Crystal & Space group & Case & Theory & Result \\
\hline
LiTiAl6 & Fm-3m, cubic & - & DFT-r2SCAN & volume 15.6 Å³ per atom \\
silicon monoselenide (SiSe) & Cmc21, orthorhombic & - & HSE06, on the structure from r²SCAN+D4, of the electrons alone, at long wavelengths & HSE06-calculated refractive-index anisotropy Δn 0.046; refractive index from the HSE06 hybrid functional 3.527 \\
Y16Cu2P8S7 & P-3m1, trigonal & - & DFT-r2SCAN & bulk elastic modulus 91 GPa \\
Zn3Zr2TiN6 & P31m, trigonal & - & DFT-r2SCAN & volumetric mass density 6.01 g cm⁻³; energy of cohesion 5.18 eV/atom \\
MgTiTaN3 & C2/m, monoclinic & - & DFT-r2SCAN & bulk elastic modulus 259 GPa \\
Zn2Sc2O5 & R3m & (01-12) surface & DFT-r2SCAN & E_surf 1.18 J/m2 \\
K4NaGaV4O14 & P-4, tetragonal & - & r²SCAN+U & elastic shear modulus 12 GPa; tensile modulus 32 GPa \\
TiV2C3 & P-3m1, trigonal & spin-orbit: if heavy & isotropic Eliashberg theory in r²SCAN & T_c from the isotropic Eliashberg equations using r2SCAN with any SOC correction applied 13.6 K \\